Computed values

Calculations on the elementary step BNB* + * → BN* + B* on Ru(0001) with rev-vdW-DF2 (remark: not checked against measurements) yield a reaction energy (each species adsorbed separately) of 0.62 eV.

Calculations on the reactant complex of the gas-phase reaction Hf(MeCp)2(CH3)2 + HOSiH2OSiH2OH → Hf(OSiH2OSiH2OH)(MeCp)(CH3)2 + MeCpH (singlet; second reactant: a molecular model of a pair of neighbouring silanols; surface modeled: silica; MeCpH: 1-methylcyclopentadiene) with PBE0-D3(BJ)//ωB97X-D3(BJ) (remark: not checked against measurements) yield an enthalpy at 298 K relative to the separated reactants of -33.6 kJ/mol.

With r2SCAN-D4//ωB97X-D3(BJ), we obtain for the gas-phase DEA reaction ZnHF + e⁻ → ZnH + F⁻ (remark: not checked against measurements) a thermochemical threshold energy at 0 K of 2.15 eV.

With HSE06 on r2SCAN+rVV10 geometries, we obtain for Ga0.75Sc0.25N (wurtzite), La content 2.08% of cation sites (0 GPa, one Ga35Sc12LaN48 quasirandom supercell, spatially uniform +P to −P switching through P6_3/mmc) (remark: not checked against measurements) a switching barrier of 278.0 meV per formula unit.

Calculations on cleavage of hydrogen from surface-bound CH2CH, with CH2C and H both staying adsorbed, on Mo3Si(110) terminated by silicon with optB88-vdW//rev-vdW-DF2 (remark: not checked against measurements) yield a reaction energy (each species adsorbed separately) of 0.35 eV.

With HSE06, we obtain for an Al atom (bonded to 3 O at 1.75 to 1.83 Å and 1 Al at 2.54 Å; 1.5 Å from the defect's centre; 3.1 Å into the amorphous Al2O3 from the interface at the N face (000-1) of Al0.25Ga0.75N) at an O vacancy (charge 0; 2.9 Å into the amorphous Al2O3 from the interface at the N face (000-1) of Al0.25Ga0.75N) in a stack of (0001) Al0.25Ga0.75N capped with Al2O3 (remark: one small model of the interface; the glass has partly ordered) an intrinsic-atomic-orbital (IAO) charge of Al (ground state) of 0.92 e.

With RPBE + transition-state theory with r2SCAN vibrations, we obtain for Ti5Si3 [#193] (no deviation from stoichiometry) (remark: the same calculation in r2SCAN missed its lab check on diffusion in compounds; a lower path may exist) a Arrhenius activation energy at 300 °C of the net-transport (not tracer) diffusivity of Si (in the basal plane) of 5.80 eV, a log10 of the net-transport (not tracer) diffusivity of Si in cm²/s at 100 °C (in the basal plane) of -76.1, a log10 of the net-transport (not tracer) diffusivity of Si in cm²/s at 300 °C (in the basal plane) of -48.8 and a log10 of the net-transport (not tracer) diffusivity of Si in cm²/s at 400 °C (in the basal plane) of -41.2.

Calculations on a freestanding (111)-oriented HfO2 thin film 5 cation layers thick, cut from the ferroelectric orthorhombic Pca2_1 phase (polar axis c, in-plane lattice relaxed, with areas as cut, with 1 × (OH⁻ added on the positive face and H⁺ added on the negative face) per 45 Å² cell) with one-shot HSE06 on r2SCAN+rVV10 orbitals and geometries (remark: not checked against measurements; sensitive to the arrangement of H; the k-mesh can miss a band edge) yield an ionisation energy (polarization's positive face) of 7.22 eV, an ionisation energy (polarization's negative face) of 7.18 eV, an electron affinity (polarization's positive face) of 1.33 eV, an electron affinity (polarization's negative face) of 1.29 eV and a calculated band gap (counting any surface states) of 5.89 eV.

Calculations on a Ru atom (bonded to 7 C) of intact adsorbed tricarbonyl(1,3-cyclohexadiene)ruthenium on Mo(110), with half a layer of O in threefold hollows (2×1) (coverage 0.89 per nm²) with r2SCAN+rVV10 (remark: at best metastable, as a reacted form is lower) yield a shortest bond length Ru-C of 1.90 Å, a longest bond length Ru-C of 2.33 Å and a height above the adsorbate-free surface's top heavy atom of 1.7 Å.

With r2SCAN, we obtain for Ga on Ru's site in B2 RuAl [Pm-3m] (remark: not checked against measurements) a relaxation volume of 2.8 Å³, a slope of the formation energy with tensile biaxial strain in the (001) plane of -41 meV/% and a slope of the formation energy with tensile strain under uniaxial stress along [100] of -14 meV/%.

With HSE06 on r2SCAN geometries, we obtain for an In atom (bonded to 6 O; 3.40 Å from the defect) at an O vacancy holding two H (charge 0; as two H on metals; the missing O was bonded to 1 In, 1 Ga and 2 Zn; nearest metals In at 1.9 Å, Ga at 2.0 Å, Zn at 2.1 Å, Zn at 2.2 Å and Zn at 3.6 Å) in amorphous InGaZnO_x (In/Ga/Zn molar ratio 2/1/1) (remark: such values missed their lab check, which had only other elements; a learned potential made the glass) a quadrupole coupling C_Q of ¹¹⁵In of -330 MHz.

With DD-PBE0 on HSE06 geometries, we obtain for a pair made of silicon incorporated on the gallium sublattice and a zinc-on-gallium antisite defect in InGaZnO4 [#10] (Ga and Zn ordered in rows, charge +1, spin 1/2, about C1 symmetry, nucleus: O with 2 Ga at 1.91 to 2.14 Å and 2 Zn at 1.98 to 2.01 Å, 2.64 Å from the atom with the most spin) an isotropic ¹⁷O hyperfine coupling a of -11.5 MHz, an axial ¹⁷O hyperfine coupling b (A∥ = a + 2b) of -11.1 MHz, a quadrupole coupling eQVzz/h of ¹⁷O of -2.47 MHz and a net spin on the atom (in its Voronoi cell) of 0.061 electrons.

Calculations on an In atom (bonded to 4 O; 3.87 Å from the defect) at an O vacancy holding one H (charge +1; as H on metal; the missing O was bonded to 2 In and 1 Ga; nearest metals In at 1.8 Å, In at 2.0 Å, Ga at 2.8 Å, In at 3.6 Å and Ga at 3.7 Å) in amorphous InGaO_x (In/Ga = 1/1) with r2SCAN (remark: not checked against measurements; a learned potential made the glass; includes a lasting rearrangement of the glass; without the cell's charged background, about 0.2 eV higher per unit of positive charge; with the core hole its sign may differ) yield an initial-state In 1s binding-energy shift (relative to its element's mean in the defect-free film) of 0.05 eV and an initial-state In 1s binding-energy shift (relative to the same atom without the defect) of 0.06 eV.

With r2SCAN+rVV10 on rescaled r2SCAN geometries, we obtain for interstitial F in RuSi [Pm-3m] (most stable site, F next to 1 Si, host Si displaced off the lattice sites, F taken from F2 gas) (remark: not checked against measurements) a solution energy (without zero-point energy) of 2.33 eV and a solution energy (with zero-point energy from r2SCAN) of 2.38 eV.

With r2SCAN+rVV10, we obtain for Hf0.5Zr0.5O2 with the monoclinic P21/c crystal structure (epitaxially strained to the (001) plane of the polar phase at +1% biaxial strain, in its own lowest-energy orientation, single Hf16Zr16O64 SQS) a mean Bader charge of Hf of 2.72 e, a mean Bader charge of Zr of 2.68 e and a mean Bader charge of O of -1.35 e.

Calculations on a neutral Ge atom on Si's site in clean Si(001)-2×1, strained by −1.5% in its plane (2.29 nm² cell) with rev-vdW-DF2//r2SCAN+rVV10 (remark: r2SCAN+rVV10 missed its lab check) yield a segregation energy from the ninth atomic layer to the top atomic layer (negative if favourable) of -0.43 eV, a segregation energy from the ninth atomic layer to the second atomic layer (negative if favourable) of -0.05 eV, a segregation energy from the ninth atomic layer to the third atomic layer (between the dimer rows) (negative if favourable) of -0.05 eV, a segregation energy from the ninth atomic layer to the third atomic layer (under a dimer row) (negative if favourable) of 0.01 eV, a segregation energy from the ninth atomic layer to the fourth atomic layer (between the dimer rows) (negative if favourable) of -0.05 eV and a segregation energy from the ninth atomic layer to the fourth atomic layer (under a dimer row) (negative if favourable) of 0.02 eV.

With detailed balance with unit sticking on optB88-vdW//rev-vdW-DF2, we obtain for Ir(CH2CHCH2)3 adsorbate on IrSi(011) with Si termination, indexed with axes b < a < c (remark: the same calculation in rev-vdW-DF2 missed its lab check on binding energies) a log10 of the desorption rate constant in s⁻¹ (200 °C) of -5.9, a log10 of the desorption rate constant in s⁻¹ (300 °C) of -1.6 and a log10 of the desorption rate constant in s⁻¹ (400 °C) of 1.3.

Calculations on oxygen incorporated on the arsenic sublattice in c-BAs (RTA at 300 K, 1×10²⁰ cm⁻³ defects in the +1 charge state, O displaced from the lattice site on relaxation, without phonon–carrier scattering) with r2SCAN + T-matrix and Boltzmann transport (remark: this method missed its lab check on dopants that give free carriers) yield a phonon frequency (below which 50% of the heat is carried) of 1.8 THz and a phonon mean free path (below which 50% of the heat is carried) of 710 nm.

Calculations on the H–Rh pair (neutral atoms, isolated) (energies in the center-of-mass system, collision at zero impact parameter, lowest state found) with scalar-relativistic PBE0 (remark: not checked against measurements) yield a distance of closest approach (at 1 eV) of 1.079 Å, a distance of closest approach (at 3 eV) of 1.011 Å, a distance of closest approach (at 10 eV) of 0.874 Å, a distance of closest approach (at 30 eV) of 0.704 Å, a distance of closest approach (at 100 eV) of 0.509 Å and a distance of closest approach (at 300 eV) of 0.3434 Å.

With HSE06, we obtain for Zn on Ga's site in GaAl7N8 [Cm] (an ordered alloy) (remark: a lower state may be missing; the host's gap may be too narrow; not checked against measurements) a transition level above valence band (+1/0) of 0.16 eV, a transition level below conduction band (+1/0) of 5.07 eV, a transition level above valence band (0/-1) of 0.86 eV and a transition level below conduction band (0/-1) of 4.37 eV.

With PBE0-D4//rev-vdW-DF2, we obtain for solid Sc(C5Me5)(C4H14NSi2)2 (C4H14NSi2 has SMILES C[SiH](C)[N-][SiH](C)C) (molecular crystal, sp. gr. P-1, Z_prim = 2, one ordered configuration of the disordered crystal) (remark: the same calculation in rev-vdW-DF2 missed its lab check on differences between like compounds) a static sublimation energy (no vibrations) of 116.3 kJ/mol, a sublimation enthalpy at 298 K (estimated as the static energy minus 2RT) of 111.4 kJ/mol and a D4 dispersion part of the static sublimation energy of 137.8 kJ/mol.

Calculations on an O atom (bonded to 2 In and 2 Zn; 3.38 Å from the defect) at an O vacancy (charge +2; the missing O was bonded to 2 In and 1 Zn; nearest metals In at 2.1 Å, Zn at 2.2 Å, In at 2.3 Å, Zn at 2.9 Å and In at 2.9 Å) in amorphous InZnO_x (In/Zn = 1/1) with r2SCAN (remark: not checked against measurements; a learned potential made the glass; without the cell's charged background, about 0.2 eV higher per unit of positive charge; with the core hole its sign may differ) yield an initial-state O 1s binding-energy shift (relative to its element's mean in the defect-free film) of -0.03 eV and an initial-state O 1s binding-energy shift (relative to the same atom without the defect) of -0.03 eV.

With HSE06, we obtain for interstitial As in ferroelectric LiTaO3 [R3c] (remark: a lower state may be missing; the host's gap is unsure; this method missed its lab check) a transition level above valence band (-1/-3) of 4.63 eV and a transition level below conduction band (-1/-3) of 0.86 eV.

Calculations on gas-phase AsCl2 fragmenting into AsCl and atomic chlorine with r2SCAN-D4//ωB97X-D3(BJ) (remark: not checked against measurements) yield a bond dissociation energy at 0 K of 3.24 eV.

Calculations on the ligand transfer F* + SiHCl(CH3)2 → Cl* + SiHF(CH3)2, which hands Cl to a top Al atom (originally bonded to 5 F) on α-AlF3(01-12) at its fivefold site (1.92 nm² cell) with r2SCAN+rVV10 (remark: this method missed its lab check on barriers; the ligand ends on another atom) yield an overall barrier (largest rise from any state to a later one, desorption included) of 1.07 eV.

With r2SCAN+rVV10//rev-vdW-DF2, we obtain for ScCl3 adsorbed on (111)-oriented, Al/Sc-terminated Al3Sc after predeposition of 16.4 Al atoms per nm² (surface cell area 1.16 nm²) (remark: the same calculation in rev-vdW-DF2 missed its lab check on clean surfaces; the surface itself rearranges) an adsorption energy (negative if bound) of -2.67 eV and a change in adsorption energy from the clean surface (positive if weaker) of 0.45 eV.

Calculations on the gas-phase dissociation Ge(OH)(OtBu) → Ge(OtBu) + OH with B2GP-PLYP-D3(BJ)//ωB97X-D3(BJ) (remark: not checked against measurements) yield a bond dissociation energy at 0 K of 4.51 eV.

With HISS, we obtain for P on Si's site in HfSiO4 [I41/amd] (net spin 1 μB at charge 0 and 0 μB at charge -1) (remark: one charge is never the lowest (negative U); it has rearranged away from the named sites) a mass-weighted displacement ΔQ between the charge states (0/-1) of 7.64 amu^½ Å and a largest displacement of an atom between the charge states (0/-1) of 0.97 Å.

Calculations on an O atom (bonded to 1 In and 2 Ga; to 2 In and 2 Ga without the defect; 3.04 Å from the defect) at an O vacancy (charge 0; the missing O was bonded to 1 In, 1 Ga and 2 Zn; nearest metals Zn at 1.6 Å, Ga at 1.8 Å, Zn at 1.8 Å, In at 2.9 Å and Zn at 3.4 Å) in amorphous InGaZnO_x (In/Ga/Zn molar ratio 2/1/2) with LAK on r2SCAN geometries (remark: such values missed their lab check; a learned potential made the glass) yield a quadrupole coupling C_Q of ¹⁷O of 4.33 MHz.

Calculations on Sb on Si's site in α-Si3N4 [P31c] (on the 6c site with 4 N neighbours at a mean 1.74 Å) with r2SCAN with HSE06 band edges (remark: this method missed its lab check on levels) yield a zero phonon line (electron capture at charge 0) of 3.37 eV, a relaxation energy (electron capture at charge 0) of 1.98 eV, a mean phonon energy (electron capture at charge 0) of 59 meV, a classical barrier to nonradiative capture (electron capture at charge 0) of 0.24 eV and an emission width at 300 K (electron capture at charge 0) of 0.89 eV.

Calculations on a pair made of a substitutional zinc impurity and a hydrogen interstitial defect in Si-I (charge 0, C1 but nearly Cs symmetry, local vibrational mode: the highest of 2, mainly a stretch of Si-H) with RPBE at r2SCAN's lattice (remark: rough, as the stretch pulls hard on its neighbours) yield a harmonic wavenumber (64-site cell, one k-point) of 2081 cm-1.

Calculations on atomic Br adsorbed on hydroxylated anatase TiO2(001), with 4.7 terminal OH per nm² (0.78/nm² coverage) with r2SCAN+rVV10 (remark: not checked against measurements; the real surface's reconstruction is left out) yield an adsorption energy (negative if bound) of -0.57 eV and an adsorption energy (against half a free Br2 molecule) of 0.60 eV.